Compound  Symmetry  System  Theory  Remark  Surface formation energy [J m-2]
Ga2AlN3  P3m1  (11-20) surface, 9.5 Å film  r²SCAN+rVV10  doubtful: it includes the strain energy of another functional's geometry  2.33
MgZn3O4  Imm2  (100) surface, 3.5 Å film  GGA-PBEsol  -  1.11
CoRu  Cmcm  (001) surface, 11.7 Å film  optB86b-vdW  doubtful: it includes the strain energy of another functional's geometry  3.15
(11-20)-oriented As2Ga3Sb surface  P3m1, #156  d_slab = 8.4 Å  PBE+D3(BJ)  doubtful: it includes the strain energy of another functional's geometry  0.68
WMoSi4  Cmme  (110) surface, 5.9 Å film  GGA-PBE  doubtful: it includes the strain energy of another functional's geometry  2.43
Zn5SSe4  R3m  (11-20) surface, 4.0 Å film  GGA-PBE  -  0.24
Pb6S5Se  C2/m  (100) surface, 19.2 Å film  GGA-PBE  -  0.38
(110)-oriented ordered Ga0.5Al0.5N surface  P4/mmm, #123  d_slab = 16.6 Å  GGA-PBEsol  -  1.24